DFT results

Formula & Case & Functional & Remark & Result \\
\hline
MoO(acac) adsorbate on Mo(321) & acac: acetylacetonate & rev-vdW-DF2 & - & length of the Mo–O bond in the adsorbed state 2.03 Å \\
Mo(NH3)(CO)3 adsorbed on Mo/N-terminated β-Mo2N(001) & - & rev-vdW-DF2 & - & length of the Mo–O bond in the adsorbed state 2.15 Å; length of the Mo–N bond in the adsorbed state 2.23 Å \\
Si-terminated hexagonal MoSi$_2$(10$\bar{1}$1) with adsorbed MoOBr$_4$ & - & rev-vdW-DF2 & the surface itself rearranges & length of the Mo–O bond in the adsorbed state 2.19 Å \\